Relaxed structures from a DFT study of W(CO)6 adsorbed on GaN(0001), with OH on three in four of the top Ga atoms and H2O on the rest

They can include metastable forms and reference structures, such as a clean host or a free molecule. Learned potentials proposed many of the starting structures, and made any amorphous part.

A slab (C6Ga48H24N48O18W), relaxed in r2SCAN+rVV10 with the first 57 atoms held:
145
Lattice="11.0056 0 0 -5.5028 9.5311 0 0 0 33" pbc="T T F"
H 1.828 0.011 5
H -0.904 1.588 5.001
H 1.827 3.166 5.001
H 7.331 3.188 5
H 4.599 4.765 5.001
H 7.33 6.343 5
H 1.828 6.365 5.001
H -0.904 7.942 5.001
H 1.827 9.52 5.001
N 7.339 0.003 6.021
N 4.586 1.588 5.954
N 10.085 1.588 6.021
N 1.836 3.18 6.021
N 7.339 3.174 6.02
N -0.917 4.766 5.954
N 4.582 4.765 6.021
N -3.667 6.357 6.02
N 1.836 6.351 6.021
N -0.921 7.942 6.021
N 4.586 7.942 5.954
N -3.667 9.528 6.02
Ga 3.708 0.068 6.604
Ga 0.917 1.588 6.64
Ga 6.341 1.589 6.604
Ga 3.708 3.109 6.604
Ga -1.795 3.245 6.604
Ga 0.839 4.766 6.604
Ga 6.42 4.765 6.64
Ga -1.795 6.286 6.604
Ga 3.708 6.422 6.604
Ga 0.917 7.942 6.64
Ga 6.342 7.943 6.604
Ga 3.708 9.463 6.603
N 3.668 0 8.56
N 9.171 0 8.56
N 0.917 1.589 8.56
N 6.42 1.589 8.56
N -1.834 3.177 8.56
N 3.668 3.177 8.56
N 0.917 4.766 8.56
N 6.42 4.766 8.56
N -1.834 6.354 8.56
N 3.668 6.354 8.56
N -4.586 7.943 8.56
N 0.917 7.943 8.56
Ga 1.834 0 9.198
Ga 7.337 0 9.198
Ga -0.917 1.589 9.198
Ga 4.586 1.589 9.198
Ga 1.834 3.177 9.198
Ga 7.337 3.177 9.198
Ga -0.917 4.766 9.198
Ga 4.586 4.766 9.198
Ga -3.668 6.354 9.198
Ga 1.834 6.354 9.198
Ga -0.917 7.943 9.198
Ga 4.586 7.943 9.198
N -0.913 1.602 11.132
N 1.836 3.172 11.145
N 7.335 3.163 11.141
N -0.915 4.775 11.142
N 4.588 4.77 11.142
N 7.339 6.342 11.133
N 1.828 6.354 11.143
N -0.912 7.944 11.144
N 4.585 7.955 11.137
N -3.669 9.526 11.132
N 1.826 9.525 11.148
N 4.588 1.59 11.152
Ga 9.169 0.023 11.774
Ga 0.916 1.577 11.781
Ga 6.419 1.579 11.818
Ga -1.834 3.191 11.79
Ga 3.673 3.179 11.782
Ga 0.913 4.763 11.793
Ga 6.43 4.753 11.784
Ga -1.836 6.36 11.799
Ga 3.664 6.367 11.766
Ga -4.58 7.931 11.77
Ga 0.915 7.936 11.818
Ga -1.837 9.529 11.79
N 3.654 0 13.725
N 9.182 0.044 13.71
N 0.927 1.569 13.716
N -1.836 3.205 13.721
N 3.677 3.199 13.749
N 0.92 4.748 13.745
N 6.426 4.735 13.718
N -1.85 6.366 13.739
N 3.675 6.384 13.711
N 6.423 7.918 13.705
N 6.413 1.562 13.783
N 0.918 7.918 13.77
Ga 1.832 3.159 14.303
Ga 4.604 4.793 14.285
Ga 4.595 7.98 14.263
Ga -0.904 1.633 14.371
Ga 4.569 1.577 14.378
Ga 7.353 3.157 14.404
Ga -0.929 4.783 14.397
Ga 1.847 6.332 14.4
Ga 7.328 6.336 14.38
Ga -0.934 7.948 14.398
Ga -3.675 9.508 14.374
Ga 1.857 9.505 14.403
O 4.261 1.671 16.204
O -0.67 1.897 16.177
O 1.974 2.829 16.219
O 7.572 3.179 16.221
O 4.655 5.066 16.2
O -0.852 5.153 16.189
O 2.228 6.112 16.19
O 6.996 6.252 16.203
O -1.024 8.186 16.212
O 4.651 8.223 16.184
O -3.971 9.406 16.202
O 2.245 9.359 16.198
H 2.851 2.294 16.363
H 3.805 5.545 16.439
H 5.497 5.609 16.387
H 3.817 8.729 16.428
H 5.495 8.741 16.392
H 1.193 2.288 16.484
H 4.304 0.783 16.594
H 9.472 2.124 16.559
H 7.565 5.565 16.583
H -3.327 8.788 16.58
H 6.851 2.732 16.679
H -0.833 4.352 16.723
H 1.485 5.718 16.666
H -0.984 7.325 16.653
H 1.565 8.878 16.685
O 0.769 4.312 18.677
O 9.742 0.148 18.765
O 3.318 0.4 18.788
C 0.838 3.354 19.299
C 10.543 0.713 19.351
C 2.456 0.878 19.366
W 0.943 1.69 20.483
C -0.556 2.461 21.646
C 2.335 2.64 21.645
C 1.037 0.061 21.722
O -1.392 2.887 22.298
O 3.112 3.169 22.294
O -4.413 8.687 22.418

A slab (C6Ga48H24N48O18W), relaxed in r2SCAN+rVV10 with the first 57 atoms held:
145
Lattice="11.0056 0 0 -5.5028 9.5311 0 0 0 33" pbc="T T F"
H 1.828 0.011 5
H -0.904 1.588 5.001
H 1.827 3.166 5.001
H 7.331 3.188 5
H 4.599 4.765 5.001
H 7.33 6.343 5
H 1.828 6.365 5.001
H -0.904 7.942 5.001
H 1.827 9.52 5.001
N 7.339 0.003 6.021
N 4.586 1.588 5.954
N 10.085 1.588 6.021
N 1.836 3.18 6.021
N 7.339 3.174 6.02
N -0.917 4.766 5.954
N 4.582 4.765 6.021
N -3.667 6.357 6.02
N 1.836 6.351 6.021
N -0.921 7.942 6.021
N 4.586 7.942 5.954
N -3.667 9.528 6.02
Ga 3.708 0.068 6.604
Ga 0.917 1.588 6.64
Ga 6.341 1.589 6.604
Ga 3.708 3.109 6.604
Ga -1.795 3.245 6.604
Ga 0.839 4.766 6.604
Ga 6.42 4.765 6.64
Ga -1.795 6.286 6.604
Ga 3.708 6.422 6.604
Ga 0.917 7.942 6.64
Ga 6.342 7.943 6.604
Ga 3.708 9.463 6.603
N 3.668 0 8.56
N 9.171 0 8.56
N 0.917 1.589 8.56
N 6.42 1.589 8.56
N -1.834 3.177 8.56
N 3.668 3.177 8.56
N 0.917 4.766 8.56
N 6.42 4.766 8.56
N -1.834 6.354 8.56
N 3.668 6.354 8.56
N -4.586 7.943 8.56
N 0.917 7.943 8.56
Ga 1.834 0 9.198
Ga 7.337 0 9.198
Ga -0.917 1.589 9.198
Ga 4.586 1.589 9.198
Ga 1.834 3.177 9.198
Ga 7.337 3.177 9.198
Ga -0.917 4.766 9.198
Ga 4.586 4.766 9.198
Ga -3.668 6.354 9.198
Ga 1.834 6.354 9.198
Ga -0.917 7.943 9.198
Ga 4.586 7.943 9.198
N -0.913 1.602 11.132
N 1.837 3.172 11.144
N 7.336 3.163 11.144
N -0.915 4.776 11.141
N 4.587 4.769 11.142
N 7.339 6.341 11.134
N 1.828 6.356 11.141
N -0.913 7.943 11.145
N 4.585 7.956 11.136
N -3.667 9.525 11.132
N 4.589 1.591 11.154
N 1.825 9.528 11.15
Ga 9.168 0.022 11.773
Ga 0.917 1.576 11.778
Ga 6.418 1.582 11.825
Ga -1.831 3.192 11.79
Ga 3.672 3.177 11.785
Ga 0.914 4.764 11.788
Ga 6.428 4.753 11.783
Ga -1.836 6.359 11.804
Ga 3.664 6.369 11.764
Ga -4.58 7.931 11.769
Ga 0.914 7.938 11.817
Ga -1.836 9.529 11.791
N 3.657 0 13.726
N 9.18 0.043 13.708
N 0.928 1.567 13.709
N -1.828 3.207 13.721
N 6.421 4.735 13.717
N 0.923 4.752 13.736
N -1.851 6.363 13.747
N 3.675 6.387 13.708
N 6.423 7.916 13.702
N 6.412 1.569 13.798
N 3.673 3.196 13.754
N 0.918 7.922 13.768
Ga 1.826 3.159 14.3
Ga 4.598 4.793 14.281
Ga 4.596 7.981 14.266
Ga -0.902 1.629 14.365
Ga 4.563 1.577 14.395
Ga 7.36 3.165 14.4
Ga -0.92 4.783 14.405
Ga 1.847 6.335 14.391
Ga 7.323 6.335 14.386
Ga -0.933 7.948 14.399
Ga -3.674 9.506 14.368
Ga 1.857 9.507 14.406
O 4.223 1.628 16.22
O -0.656 1.858 16.172
O 1.922 2.83 16.218
O 7.659 3.268 16.205
O -0.733 5.148 16.192
O 4.598 5.07 16.198
O 2.204 6.114 16.188
O 6.97 6.235 16.203
O -0.996 8.194 16.215
O 4.646 8.23 16.188
O -3.992 9.397 16.186
O 2.24 9.358 16.204
H 2.762 2.264 16.378
H 3.728 5.546 16.41
H 5.423 5.626 16.396
H 3.809 8.738 16.419
H 5.494 8.755 16.386
H 1.102 2.33 16.468
H 4.271 0.719 16.564
H 9.506 2.129 16.567
H 7.468 5.48 16.556
H 1.449 5.695 16.628
H -3.362 8.787 16.596
H 6.935 2.934 16.746
H -0.949 4.394 16.749
H -0.973 7.333 16.658
H 1.554 8.868 16.675
O 5.814 3.558 18.608
O 1.196 4.461 18.721
O 2.924 0.098 18.841
C 4.894 3.303 19.237
C 1.975 3.858 19.303
C 3.045 1.088 19.397
W 3.319 2.824 20.453
C 3.645 4.536 21.527
C 4.618 1.833 21.686
C 1.782 2.306 21.705
O 3.835 5.491 22.125
O 5.339 1.285 22.383
O 0.93 2.012 22.406

A slab (C6Ga48H24N48O18W), relaxed in r2SCAN+rVV10 with the first 57 atoms held:
145
Lattice="11.0056 0 0 -5.5028 9.5311 0 0 0 33" pbc="T T F"
H 1.828 0.011 5
H -0.904 1.588 5.001
H 1.827 3.166 5.001
H 7.331 3.188 5
H 4.599 4.765 5.001
H 7.33 6.343 5
H 1.828 6.365 5.001
H -0.904 7.942 5.001
H 1.827 9.52 5.001
N 7.339 0.003 6.021
N 4.586 1.588 5.954
N 10.085 1.588 6.021
N 1.836 3.18 6.021
N 7.339 3.174 6.02
N -0.917 4.766 5.954
N 4.582 4.765 6.021
N -3.667 6.357 6.02
N 1.836 6.351 6.021
N -0.921 7.942 6.021
N 4.586 7.942 5.954
N -3.667 9.528 6.02
Ga 3.708 0.068 6.604
Ga 0.917 1.588 6.64
Ga 6.341 1.589 6.604
Ga 3.708 3.109 6.604
Ga -1.795 3.245 6.604
Ga 0.839 4.766 6.604
Ga 6.42 4.765 6.64
Ga -1.795 6.286 6.604
Ga 3.708 6.422 6.604
Ga 0.917 7.942 6.64
Ga 6.342 7.943 6.604
Ga 3.708 9.463 6.603
N 3.668 0 8.56
N 9.171 0 8.56
N 0.917 1.589 8.56
N 6.42 1.589 8.56
N -1.834 3.177 8.56
N 3.668 3.177 8.56
N 0.917 4.766 8.56
N 6.42 4.766 8.56
N -1.834 6.354 8.56
N 3.668 6.354 8.56
N -4.586 7.943 8.56
N 0.917 7.943 8.56
Ga 1.834 0 9.198
Ga 7.337 0 9.198
Ga -0.917 1.589 9.198
Ga 4.586 1.589 9.198
Ga 1.834 3.177 9.198
Ga 7.337 3.177 9.198
Ga -0.917 4.766 9.198
Ga 4.586 4.766 9.198
Ga -3.668 6.354 9.198
Ga 1.834 6.354 9.198
Ga -0.917 7.943 9.198
Ga 4.586 7.943 9.198
N -0.914 1.603 11.134
N 1.836 3.172 11.143
N 7.335 3.163 11.143
N -0.917 4.773 11.143
N 4.587 4.769 11.142
N 7.34 6.341 11.133
N 1.827 6.355 11.142
N -0.913 7.942 11.146
N 4.585 7.954 11.136
N -3.668 9.525 11.132
N 1.825 9.525 11.149
N 4.588 1.59 11.151
Ga 9.168 0.02 11.771
Ga 0.917 1.576 11.779
Ga 6.418 1.58 11.82
Ga -1.835 3.191 11.795
Ga 3.671 3.177 11.783
Ga 0.913 4.763 11.79
Ga 6.428 4.753 11.782
Ga -1.836 6.357 11.804
Ga 3.663 6.368 11.764
Ga -4.579 7.93 11.769
Ga 0.914 7.937 11.818
Ga -1.836 9.528 11.791
N 3.656 0 13.725
N 9.181 0.038 13.705
N 0.927 1.567 13.712
N -1.838 3.204 13.732
N 3.672 3.196 13.749
N 0.92 4.75 13.739
N 6.422 4.736 13.714
N -1.849 6.36 13.747
N 3.674 6.387 13.708
N 6.425 7.917 13.703
N 6.411 1.563 13.787
N 0.916 7.92 13.772
Ga 1.827 3.159 14.302
Ga 4.599 4.792 14.277
Ga 4.598 7.978 14.265
Ga -0.905 1.624 14.362
Ga 4.564 1.578 14.387
Ga 7.347 3.161 14.405
Ga -0.923 4.781 14.407
Ga 1.847 6.334 14.393
Ga 7.324 6.335 14.384
Ga -0.937 7.948 14.4
Ga -3.673 9.507 14.372
Ga 1.858 9.506 14.402
O 4.259 1.673 16.213
O -0.643 1.845 16.166
O 1.923 2.849 16.226
O 7.507 3.213 16.233
O -0.783 5.128 16.203
O 4.617 5.056 16.189
O 2.202 6.107 16.188
O 6.983 6.238 16.203
O -1.035 8.184 16.213
O 4.666 8.229 16.187
O -3.959 9.388 16.195
O 2.266 9.376 16.197
H 2.774 2.311 16.396
H 3.757 5.523 16.43
H 5.442 5.606 16.399
H 3.835 8.743 16.421
H 5.519 8.744 16.387
H 1.121 2.328 16.485
H 4.319 0.781 16.593
H 9.525 2.071 16.595
H 7.496 5.499 16.563
H 1.442 5.698 16.625
H -3.317 8.766 16.57
H 6.761 2.765 16.651
H -0.886 4.34 16.748
H -0.978 7.326 16.657
H 1.572 8.937 16.703
O 5.928 0.491 18.579
O -1.389 3.343 18.745
O 5.471 5.131 19.006
C 6.328 1.336 19.238
C 8.673 3.129 19.356
C 6.019 4.272 19.522
W 7.023 2.781 20.511
C 8.046 1.325 21.524
C 5.375 2.463 21.689
C 7.698 4.164 21.862
O 8.62 0.514 22.088
O 4.456 2.288 22.344
O 8.074 4.927 22.624

A slab (C6Ga48H24N48O18W), relaxed in r2SCAN+rVV10 with the first 57 atoms held:
145
Lattice="11.0056 0 0 -5.5028 9.5311 0 0 0 33" pbc="T T F"
H 1.828 0.011 5
H -0.904 1.588 5.001
H 1.827 3.166 5.001
H 7.331 3.188 5
H 4.599 4.765 5.001
H 7.33 6.343 5
H 1.828 6.365 5.001
H -0.904 7.942 5.001
H 1.827 9.52 5.001
N 7.339 0.003 6.021
N 4.586 1.588 5.954
N 10.085 1.588 6.021
N 1.836 3.18 6.021
N 7.339 3.174 6.02
N -0.917 4.766 5.954
N 4.582 4.765 6.021
N -3.667 6.357 6.02
N 1.836 6.351 6.021
N -0.921 7.942 6.021
N 4.586 7.942 5.954
N -3.667 9.528 6.02
Ga 3.708 0.068 6.604
Ga 0.917 1.588 6.64
Ga 6.341 1.589 6.604
Ga 3.708 3.109 6.604
Ga -1.795 3.245 6.604
Ga 0.839 4.766 6.604
Ga 6.42 4.765 6.64
Ga -1.795 6.286 6.604
Ga 3.708 6.422 6.604
Ga 0.917 7.942 6.64
Ga 6.342 7.943 6.604
Ga 3.708 9.463 6.603
N 3.668 0 8.56
N 9.171 0 8.56
N 0.917 1.589 8.56
N 6.42 1.589 8.56
N -1.834 3.177 8.56
N 3.668 3.177 8.56
N 0.917 4.766 8.56
N 6.42 4.766 8.56
N -1.834 6.354 8.56
N 3.668 6.354 8.56
N -4.586 7.943 8.56
N 0.917 7.943 8.56
Ga 1.834 0 9.198
Ga 7.337 0 9.198
Ga -0.917 1.589 9.198
Ga 4.586 1.589 9.198
Ga 1.834 3.177 9.198
Ga 7.337 3.177 9.198
Ga -0.917 4.766 9.198
Ga 4.586 4.766 9.198
Ga -3.668 6.354 9.198
Ga 1.834 6.354 9.198
Ga -0.917 7.943 9.198
Ga 4.586 7.943 9.198
N -0.913 1.602 11.133
N 1.836 3.172 11.142
N 7.337 3.164 11.146
N -0.917 4.774 11.143
N 4.586 4.769 11.142
N 7.339 6.34 11.133
N 1.828 6.357 11.141
N -0.913 7.941 11.145
N 4.585 7.955 11.135
N -3.666 9.526 11.13
N 4.591 1.591 11.153
N 1.823 9.528 11.15
Ga 9.167 0.022 11.771
Ga 0.918 1.576 11.778
Ga 6.419 1.583 11.827
Ga -1.831 3.19 11.795
Ga 3.671 3.177 11.785
Ga 0.914 4.764 11.786
Ga 6.426 4.753 11.783
Ga -1.838 6.357 11.805
Ga 3.664 6.368 11.764
Ga -4.578 7.931 11.764
Ga 0.913 7.939 11.819
Ga -1.834 9.529 11.789
N 3.662 -0.001 13.721
N 9.178 0.041 13.704
N 0.93 1.566 13.71
N -1.828 3.202 13.732
N 6.418 4.736 13.717
N 0.923 4.753 13.731
N -1.855 6.358 13.75
N 3.675 6.388 13.709
N 6.425 7.919 13.696
N 6.415 1.571 13.802
N 3.67 3.196 13.75
N 0.916 7.923 13.773
Ga 1.825 3.162 14.305
Ga 4.594 4.791 14.284
Ga 4.598 7.982 14.258
Ga -0.9 1.622 14.368
Ga 4.561 1.579 14.397
Ga 7.356 3.168 14.4
Ga -0.912 4.78 14.403
Ga 1.847 6.335 14.389
Ga 7.315 6.339 14.387
Ga -0.937 7.946 14.4
Ga -3.667 9.508 14.362
Ga 1.858 9.506 14.408
O 4.235 1.657 16.214
O -0.616 1.779 16.175
O 1.896 2.869 16.221
O 7.609 3.334 16.22
O -0.642 5.078 16.19
O 4.557 5.058 16.199
O 2.178 6.106 16.189
O 6.967 6.219 16.206
O -1.038 8.194 16.215
O 4.691 8.243 16.175
O -3.93 9.336 16.186
O 2.256 9.381 16.204
H 2.724 2.313 16.415
H 3.674 5.515 16.415
H 5.35 5.636 16.413
H 5.564 8.738 16.365
H 3.878 8.773 16.422
H 1.068 2.383 16.483
H 7.351 5.374 16.502
H -3.262 8.721 16.527
H 4.294 0.761 16.581
H 9.592 2.118 16.604
H 1.429 5.651 16.605
H 6.939 2.867 16.733
H -0.952 7.34 16.664
H 1.595 8.871 16.686
H -1.259 4.606 16.758
O -2 6.6 18.668
O 1.319 1.294 18.829
O 4.464 6.699 18.77
C -2.796 7.156 19.272
C 5.309 7.216 19.339
C 1.31 0.279 19.351
W -4.199 8.071 20.449
C -2.7 8.865 21.594
C 6.804 6.419 21.654
C 5.399 8.92 21.67
O -1.86 9.301 22.235
O 6.803 5.505 22.339
O 4.612 9.386 22.354

A slab (C6Ga48H24N48O18W), relaxed in r2SCAN+rVV10 with the first 57 atoms held:
145
Lattice="11.0056 0 0 -5.5028 9.5311 0 0 0 33" pbc="T T F"
H 1.828 0.011 5
H -0.904 1.588 5.001
H 1.827 3.166 5.001
H 7.331 3.188 5
H 4.599 4.765 5.001
H 7.33 6.343 5
H 1.828 6.365 5.001
H -0.904 7.942 5.001
H 1.827 9.52 5.001
N 7.339 0.003 6.021
N 4.586 1.588 5.954
N 10.085 1.588 6.021
N 1.836 3.18 6.021
N 7.339 3.174 6.02
N -0.917 4.766 5.954
N 4.582 4.765 6.021
N -3.667 6.357 6.02
N 1.836 6.351 6.021
N -0.921 7.942 6.021
N 4.586 7.942 5.954
N -3.667 9.528 6.02
Ga 3.708 0.068 6.604
Ga 0.917 1.588 6.64
Ga 6.341 1.589 6.604
Ga 3.708 3.109 6.604
Ga -1.795 3.245 6.604
Ga 0.839 4.766 6.604
Ga 6.42 4.765 6.64
Ga -1.795 6.286 6.604
Ga 3.708 6.422 6.604
Ga 0.917 7.942 6.64
Ga 6.342 7.943 6.604
Ga 3.708 9.463 6.603
N 3.668 0 8.56
N 9.171 0 8.56
N 0.917 1.589 8.56
N 6.42 1.589 8.56
N -1.834 3.177 8.56
N 3.668 3.177 8.56
N 0.917 4.766 8.56
N 6.42 4.766 8.56
N -1.834 6.354 8.56
N 3.668 6.354 8.56
N -4.586 7.943 8.56
N 0.917 7.943 8.56
Ga 1.834 0 9.198
Ga 7.337 0 9.198
Ga -0.917 1.589 9.198
Ga 4.586 1.589 9.198
Ga 1.834 3.177 9.198
Ga 7.337 3.177 9.198
Ga -0.917 4.766 9.198
Ga 4.586 4.766 9.198
Ga -3.668 6.354 9.198
Ga 1.834 6.354 9.198
Ga -0.917 7.943 9.198
Ga 4.586 7.943 9.198
N 7.327 0 11.148
N -0.911 1.601 11.131
N 1.843 3.173 11.145
N -0.915 4.775 11.138
N 4.589 4.768 11.15
N 7.336 6.338 11.136
N 1.83 6.356 11.14
N -0.914 7.941 11.139
N 4.582 7.954 11.134
N -3.669 9.522 11.126
N 4.588 1.593 11.158
N 7.334 3.168 11.151
Ga 9.169 0.021 11.77
Ga 0.923 1.575 11.773
Ga 6.418 1.583 11.826
Ga -1.828 3.191 11.786
Ga 3.675 3.181 11.802
Ga 0.915 4.763 11.784
Ga 6.425 4.756 11.803
Ga -1.838 6.358 11.796
Ga 3.665 6.367 11.77
Ga 0.913 7.94 11.806
Ga 6.423 7.93 11.768
Ga -1.839 9.526 11.781
N 9.177 0.043 13.704
N 0.936 1.565 13.7
N -1.824 3.204 13.719
N 0.924 4.752 13.729
N -1.848 6.36 13.735
N 3.671 6.387 13.712
N 6.415 7.914 13.696
N -1.855 9.52 13.709
N 6.408 1.575 13.803
N 3.677 3.2 13.785
N 6.42 4.743 13.755
N 0.912 7.928 13.751
Ga -0.894 1.622 14.347
Ga 1.822 3.162 14.311
Ga 4.596 4.803 14.339
Ga 4.591 7.982 14.276
Ga 4.544 1.558 14.391
Ga 7.357 3.173 14.399
Ga -0.916 4.786 14.4
Ga 1.836 6.345 14.371
Ga 7.335 6.35 14.394
Ga -0.935 7.944 14.386
Ga -3.679 9.501 14.371
Ga 1.851 9.505 14.396
O 4.039 1.481 16.208
O -0.572 1.821 16.154
O 1.751 2.886 16.229
O 8.018 3.243 16.237
O -0.703 5.231 16.168
O 4.423 5.171 16.23
O 2.128 6.203 16.188
O 7.021 6.323 16.207
O -1.013 8.229 16.194
O 4.654 8.242 16.188
O -4.001 9.373 16.187
O 2.224 9.421 16.19
H 0.852 2.419 16.397
O 5.93 2.969 16.395
H 3.524 5.657 16.4
H 5.514 8.761 16.385
H 4.088 0.559 16.528
H 2.492 2.259 16.456
H 3.839 8.753 16.456
H 9.65 2.17 16.602
H 5.208 5.667 16.558
H 1.372 5.767 16.612
H -3.437 8.682 16.565
H 5.147 2.402 16.72
H -3.277 5.879 16.688
H -0.902 7.397 16.674
H 1.544 8.96 16.695
H -0.939 4.554 16.809
C 7.074 2.95 17.073
O 9.288 0.211 18.845
C 8.554 1.084 18.971
O 4.874 0.534 19.116
O -1.201 4.545 19.097
C 5.719 1.311 19.161
W 7.262 2.645 19.214
C -2.137 3.877 19.175
C 5.968 4.217 19.384
O 5.243 5.104 19.429
C 7.385 2.478 21.238
O 7.449 2.399 22.38
